Calculated properties

C3 Hf2 Ru9 Zr1 (space group P-3m1, No. 164) | MS1 (remark: doubtful: it includes the strain energy of another functional's geometry) | energy of mixing from HfRu3C and ZrRu3C in the Pm-3m structure: 0.245 meV/atom